Calculated properties

| Formula | Space group | System | Functional | Remark | Result |
|---|---|---|---|---|---|
| RbKSb2F8 | C2 | - | DFT (PBEsol) | - | lowest zone-center optical phonon frequency (negative if imaginary) 31.65 1/cm; mean high-frequency relative permittivity 2.433; directionally averaged long-wavelength refractive index 1.560 |
| L12 CrPt3 | Pm-3m | -0.75% biaxial strain in the (001) plane | DFT (PBEsol) | - | lowest zone-center optical phonon frequency (negative if imaginary) 122.5 1/cm |
| Cu2CdSiSSe3 | Cm | +0.8% uniaxial strain along [100] | PBE0 | - | lowest zone-center optical phonon frequency (negative if imaginary) 51.96 1/cm |
| Mg$_{2}$PdO$_{4}$ | Cmmm, orthorhombic | - | DFT (PBEsol) | - | lowest zone-center optical phonon frequency (negative if imaginary) 166.8 1/cm; mean high-frequency relative permittivity 4.853; directionally averaged lattice thermal conductivity κ$_{L}$ at 300 K 24.48 W m⁻¹ K⁻¹; mean phonon thermal conductivity κ$_{ph}$ at 300 K, excluding phonon-isotope scattering 25.83 W m⁻¹ K⁻¹; directionally averaged long-wavelength refractive index 2.203 |
| NiAs-type NbS | - | -2% uniaxial strain along [1-100] | MACE-MPA-0 (machine-learned potential) | - | lowest zone-center optical phonon frequency (negative if imaginary) 124.7 1/cm |
| CuGeF$_{6}$ | P-1, triclinic | -1.5% biaxial strain in the (001) plane | SevenNet-0 (machine-learned potential) | - | lowest zone-center optical phonon frequency (negative if imaginary) 84.71 1/cm |
| Ti$_{3}$Fe$_{2}$Zn | P4/mmm, tetragonal | at 7.5 GPa | DFT (r2SCAN) | - | lowest zone-center optical phonon frequency (negative if imaginary) 109.7 1/cm |
| AuTaF$_{6}$ | P4$_{2}$/mcm, tetragonal | - | SevenNet-0 (machine-learned potential) | - | lowest zone-center optical phonon frequency (negative if imaginary) -35.09 1/cm |
| LaSrSb$_{2}$As$_{2}$ | Amm2, orthorhombic | - | MACE-MPA-0 (machine-learned potential) | - | lowest zone-center optical phonon frequency (negative if imaginary) -64.25 1/cm |
| Mg4ZnCdAs4 | Cm | - | DFT (PBEsol) | - | lowest zone-center optical phonon frequency (negative if imaginary) 55.56 1/cm |
| RuCoPbO$_{6}$ | P312, trigonal | at 2 GPa | DFT (PBEsol) | - | lowest zone-center optical phonon frequency (negative if imaginary) 69.19 1/cm |
| infinite-layer SrCuO2 | P4/mmm | +2.25% shear strain between [110] and [001] | DFT (r2SCAN) | - | lowest zone-center optical phonon frequency (negative if imaginary) 151.7 1/cm |
| Ge$_{3}$Si | Pmma, orthorhombic | -1.5% biaxial strain in the (010) plane | DFT (PBEsol) | - | lowest zone-center optical phonon frequency (negative if imaginary) 63.52 1/cm |
| Pd$_{5}$Ge | C2/m, monoclinic | - | DFT (r2SCAN) | - | lowest zone-center optical phonon frequency (negative if imaginary) 68.44 1/cm |
| HfRuTi2N2 | Pm | - | DFT (PBEsol) | - | lowest zone-center optical phonon frequency (negative if imaginary) 63.54 1/cm; dimensionless electron–phonon coupling λ$_{el}$-ph 0.761; electronic MFP λ$_{e}$ (T = 300 K) 2.413 nm |
| SrSc$_{2}$TiO$_{6}$ | P-3m1, trigonal | - | PET-OMAD-S (machine-learned potential) | - | lowest zone-center optical phonon frequency (negative if imaginary) -190.3 1/cm |
| Mo2Co3Ag | P-6m2 | on the lattice of Mo2Co3Ni | DFT (r2SCAN) | - | lowest zone-center optical phonon frequency (negative if imaginary) 65.93 1/cm |
| omega-phase Nb | - | - | EAM (force field) | - | lowest zone-center optical phonon frequency (negative if imaginary) -189.0 1/cm |
| Mg$_{2}$Hg$_{2}$S$_{3}$Se | R3m, rhombohedral | -3% biaxial strain in the (11-20) plane | hybrid DFT (HSE06) | - | lowest zone-center optical phonon frequency (negative if imaginary) 21.15 1/cm |
| L12 TiPd3 | Pm-3m | -1.5% uniaxial strain along [111] | CHGNet 0.3.0 (machine-learned potential) | - | lowest zone-center optical phonon frequency (negative if imaginary) 67.90 1/cm |
| ZrS3 | P21/m | -2% uniaxial strain along [100] | HSE06+D3 | - | lowest zone-center optical phonon frequency (negative if imaginary) 75.54 1/cm |
| Au$_{2}$ZnSiS$_{4}$ | I-4, tetragonal | - | DFT (r2SCAN) | - | lowest zone-center optical phonon frequency (negative if imaginary) -39.17 1/cm |
| Zr$_{4}$V$_{4}$SiGe$_{3}$ | I4mm, tetragonal | - | DFT (PBEsol) | - | lowest zone-center optical phonon frequency (negative if imaginary) 125.3 1/cm |
| Zr2SSe2Te | Cm | -0.5% uniaxial strain along [010] | rVV10 | - | lowest zone-center optical phonon frequency (negative if imaginary) 60.70 1/cm |
| SnTi$_{3}$C$_{2}$Ge$_{2}$ | Pmm2, orthorhombic | - | SevenNet-0 (machine-learned potential) | doubtful: it relaxed to a cell whose proportions differ from the given one's by over 8% | lowest zone-center optical phonon frequency (negative if imaginary) -45.63 1/cm |
| YCuSe2 | R-3m | - | DFT (PBEsol) | - | lowest zone-center optical phonon frequency (negative if imaginary) 53.96 1/cm; mean high-frequency relative permittivity 6.534; directionally averaged long-wavelength refractive index 2.556; linear birefringence (e-ray index minus o-ray index) 0.172 |
| In$_{2}$N | P6$_{3}$mc, hexagonal | on the lattice of Sc2N | PET-OMAD-S (machine-learned potential) | - | lowest zone-center optical phonon frequency (negative if imaginary) 21.45 1/cm |
| Ag$_{3}$NiAl$_{4}$ | P4/mmm, tetragonal | - | MACE-MPA-0 (machine-learned potential) | - | lowest zone-center optical phonon frequency (negative if imaginary) 31.54 1/cm |
| Rb$_{2}$TeS$_{2}$ | Cmc2$_{1}$, orthorhombic | +3% biaxial strain in the (001) plane | DFT (r2SCAN) | - | lowest zone-center optical phonon frequency (negative if imaginary) 35.39 1/cm; mean high-frequency relative permittivity 4.444; directionally averaged long-wavelength refractive index 2.108 |
| Nb2Os | P-3m1 | - | HSE12s | - | lowest zone-center optical phonon frequency (negative if imaginary) 151.7 1/cm |
| cubic Mg3AuN | No. 221 | - | optB88-vdW | - | lowest zone-center optical phonon frequency (negative if imaginary) 115.8 1/cm |
| Sr$_{2}$PtH$_{4}$ | I4/mmm, tetragonal | +2% biaxial strain in the (001) plane | SevenNet-l3i5 (machine-learned potential) | - | lowest zone-center optical phonon frequency (negative if imaginary) 57.82 1/cm |